Simulation summary

## SnCl<sub>3</sub> (R-3)
r2SCAN+rVV10 results
highest Γ-point phonon frequency without LO–TO splitting: 303 cm^-1
dominant Raman peak position (150–450 cm⁻¹ window): 303 cm^-1
differential Raman cross-section per unit volume of the most intense peak between 150 and 450 cm⁻¹: 2238.3 10⁻⁹ per cm and steradian
total Raman efficiency S<sub>tot</sub> in the 150–450 cm⁻¹ window without LO lines: 3542.5 10⁻⁹ per cm and steradian
Raman peak area ratio A(strongest, 150–450 cm⁻¹)/A(total above 50 cm⁻¹) for non-LO modes: 55 %